Computed values

crystal	theory	remark	result
orthorhombic PdGe(011)/tetragonal TiAl(101) interface	r2SCAN+rVV10	-	work of separation W_sep 2.65 J/m2; d_min (film–substrate) 2.42 Å; contact potential difference (CPD) 0.35 eV
P-6m2 InSe(0001) on C2/m As2Te3(100)	r2SCAN+rVV10 with HSE06 band edges	-	valence band step from As2Te3 to InSe -0.69 eV; conduction band step from As2Te3 to InSe -0.26 eV
GdSi2 on AlN(0001)	r2SCAN with HSE06 band edges	this method failed its lab check; 4f levels left out	Schottky barrier height for electrons 2.12 eV; Schottky barrier height for holes 3.49 eV
cubic HoTl(100)/hexagonal Si3N4(10-10) interface	r2SCAN+rVV10	-	d_min (film–substrate) 2.18 Å; interface dipole barrier -1.30 eV
Ti(0001) in contact with ReB2(10−10) (rhenium diboride structure)	r2SCAN+rVV10	this method failed its lab check	work of separation W_sep 6.44 J/m2; Wad (capped at 2γ_metal) 4.81 J/m2; Young's contact angle 0 °
cubic Si(110)/orthorhombic CaTiO3(001) heterostructure	r2SCAN+rVV10 with HSE06 band edges	-	valence band step from CaTiO3 to Si 2.75 eV; conduction band step from CaTiO3 to Si -0.06 eV
Au(001) in contact with CaF2(111) (fluorite structure)	r2SCAN+rVV10	this method failed a lab check: a work of adhesion's change between two substrates	work of separation W_sep 0.44 J/m2; Wad (capped at 2γ_metal) 0.44 J/m2; Young's contact angle 133 °
amorphous AlTaO4 on Si3Ge	DFT-r2SCAN	a learned potential made the glass; this method failed its lab check	insulator density 5.260 g cm⁻³; gate dielectric optical permittivity ε_opt 3.216